First-principles data

compound, space group, case, theory, minimum carbon–nitrogen separation within the combined coordination environment of C and its starting site [angstrom], k_stretch(C–N) for the N closest to C among those adjacent to it or to its initial site [eV/Å²], interatomic distance from C to each of its 2nd to 3rd nearest N among the neighbours of C and of its original site [angstrom], C–N bond-stretching force constant k (2nd–3rd closest N among the neighbours of C and of its original site) [eV/Å²], minimum carbon–boron separation within the combined coordination environment of C and its starting site [angstrom], k_stretch(C–B) for the B closest to C among those adjacent to it or to its initial site [eV/Å²]
BN, F-43m, "C on B's site, charge -1, C relaxed off the site", HSE06, 1.47, 19.3, 1.48, 16.3, 1.61, 11.1